Simulation summary

crystal  symmetry  case  method  remark  result
Ag2CdSnTe4 (silver cadmium tin telluride)  I-42m  Zn interstitial (Zn_i)  the study of a defect (r2SCAN, against HSE06's band edges)  -  ΔHf of the defect at EF = E_VBM + Eg/2 in its most favorable growth limit 1.42 eV; ΔEf of the interstitial (EF at mid-gap, μ of the pure element) 0.42 eV
Ni2Pd intermetallic  I4/mmm  (001) face  r2SCAN meta-GGA  -  γ_surf 1.96 J/m2
HgCu2GeTe2S2  C2  -  HSE06 hybrid DFT  -  calculated direct band gap 0.64 eV; bandgap calculated with spin–orbit coupling (SOC) 0.56 eV
InSbS4  P2/m  -  r2SCAN+rVV10  -  theoretical density 4.39 g/cm^3; formation energy ΔEcp relative to the most competing phases 68 meV/atom; cohesive energy per atom 3.33 eV/atom
Mg3Ni3MnO8 (magnesium nickel manganese oxide)  R-3m  -  r2SCAN+U  -  surface oxygen vacancy formation energy 3.66 eV
LiZrSb  P4/nmm  (110) surface  r2SCAN meta-GGA  -  γ_surf 0.88 J/m2
Sc4As3 (scandium arsenide)  I-43d  -  r2SCAN meta-GGA  -  bulk modulus K 91 GPa
Zr4GaN2 (zirconium gallium nitride)  P63/mmc  -  r2SCAN meta-GGA  -  ΔHf -1.30 eV/atom
HgCu2GeSeS3  Cm  -  the study of doping limits (r2SCAN, against HSE06's band edges)  -  upper limit of the Fermi level under n-type doping, measured down from the CBM 0.14 eV; p-type pinning energy relative to the VBM 0.18 eV; lower of the n-type and p-type doping limits 0.14 eV
La6MgCo2 intermetallic  Immm  -  r2SCAN meta-GGA  -  theoretical density 6.11 g/cm^3; formation energy ΔEcp relative to the most competing phases 31 meV/atom; cohesive energy per atom 3.90 eV/atom; DOS at EF 1.14 per eV per atom
Mn3C2 (manganese carbide)  R-3c  Si interstitial (Si_i)  r2SCAN meta-GGA  with the framework broken  binding energy of a single interstitial Si atom -2.76 eV
Sc6SeS5  C2/m  (10-1) face  r2SCAN+rVV10  -  vacuum work function 2.77 eV